Simulation summary

Task: estimate the PET-OMat-S (machine-learned potential) result for Pd2AuSn4(10-11) (space group R-3m, #166) (7.5 Å thick).
Answer: surface formation energy 0.54 J/m2

Task: estimate the DFT (PBEsol) result for BaMn2Bi2(101) (space group I4/mmm, #139) (4.3 Å thick) (remark: not the ground state).
Answer: surface formation energy 0.63 J/m2

Q: What does HSE06 hybrid DFT give for PdNi4Cu4(001) (space group I4/mmm, #139) (5.3 Å thick) (remark: doubtful: it includes the strain energy of another functional's geometry)?
A: The surface formation energy is 1.14 J/m2.

Task: estimate the HSE06 hybrid DFT result for ordered InP0.5Sb0.5(10-10) (space group P-3m1, #164) (3.4 Å thick) (remark: doubtful: it includes the strain energy of another functional's geometry).
Answer: surface formation energy 0.43 J/m2

Task: estimate the DFT-LDA result for BaCaIrGa(11-20) (space group R3m, #160) (4.3 Å thick) (remark: doubtful: it includes the strain energy of another functional's geometry).
Answer: surface formation energy 0.79 J/m2

Task: estimate the DFT (PBEsol) result for Nb6MoRu(100) (space group I4/mmm, #139) (4.5 Å thick).
Answer: surface formation energy 2.62 J/m2

Q: What does PET-OMat-S (machine-learned potential) give for Ti5VGa6(001) (space group Immm, #71) (11.7 Å thick)?
A: The surface formation energy is 1.32 J/m2.

Q: What does DFT-LDA give for ScSnO2(11-20) (space group R-3m, #166) (9.6 Å thick) (remark: doubtful: it includes the strain energy of another functional's geometry)?
A: The surface formation energy is 1.21 J/m2.

Q: What does r2SCAN meta-GGA give for Ir3InAl2(110) (space group P4/mmm, #123) (6.3 Å thick)?
A: The surface formation energy is 2.05 J/m2.

Task: estimate the MACE-MPA-0 (machine-learned potential) result for Ta4TiC5(010) (space group Immm, #71) (4.4 Å thick).
Answer: surface formation energy 2.07 J/m2

Task: estimate the rev-vdW-DF2 result for tetragonal cesium superoxide(001) (17.9 Å thick) (remark: doubtful: it includes the strain energy of another functional's geometry).
Answer: surface formation energy 0.19 J/m2

Q: What does r2SCAN meta-GGA give for Y2Fe3Al(10-10) (space group P6_3/mmc, #194) (13.4 Å thick)?
A: The surface formation energy is 1.24 J/m2.

Q: What does MACE-MPA-0 (machine-learned potential) give for MgNi2Al(110) (space group P4/mmm, #123) (6.1 Å thick)?
A: The surface formation energy is 1.38 J/m2.

Task: estimate the PBEsol+D3(BJ) result for the (110) surface of In2PAs (space group P4/mmm) (5.6 Å film) (remark: doubtful: it includes the strain energy of another functional's geometry).
Answer: surface formation energy 0.80 J/m2

Q: What does DFT (PBEsol) give for PdCu2Sn4(10-11) (space group R-3m, #166) (3.7 Å thick)?
A: The surface formation energy is 0.73 J/m2.

Task: estimate the PET-OMat-S (machine-learned potential) result for SrPdP(001) (space group P2_13, #198) (12.7 Å thick).
Answer: surface formation energy 0.82 J/m2

Q: What does r2SCAN meta-GGA give for ordered InTe0.5Se0.5(11-20) (space group R-3m, #166) (6.4 Å thick)?
A: The surface formation energy is 0.32 J/m2.

Task: estimate the r²SCAN+rVV10 result for Nb4Au(001) (space group C2/m, #12) (10.8 Å thick).
Answer: surface formation energy 2.54 J/m2

Q: What does HISS give for Zr2CoGe(010) (space group P2_1/m, #11) (11.2 Å thick) (remark: doubtful: it includes the strain energy of another functional's geometry)?
A: The surface formation energy is 1.90 J/m2.

Q: What does DFT (PBEsol) give for ordered NbAs0.5P0.5(010) (space group Imm2, #44) (10.2 Å thick)?
A: The surface formation energy is 2.61 J/m2.

Q: What does r²SCAN+SOC give for the (110) surface of Cs2AgIrCl6 (space group Fm-3m) (7.1 Å film) (remark: doubtful: it includes the strain energy of another functional's geometry)?
A: The surface formation energy is 0.28 J/m2.

Q: What does PET-MAD-S 1.6 (machine-learned potential) give for Ca2Pd6Sb(100) (space group C2/m, #12) (19.0 Å thick)?
A: The surface formation energy is 1.19 J/m2.

Q: What does DFT-LDA give for VWGeSi3(110) (space group P4mm, #99) (11.3 Å thick) (remark: doubtful: it includes the strain energy of another functional's geometry)?
A: The surface formation energy is 2.40 J/m2.

Q: What does r2SCAN meta-GGA give for TaSi(001) (space group P2_13, #198) (10.0 Å thick)?
A: The surface formation energy is 2.32 J/m2.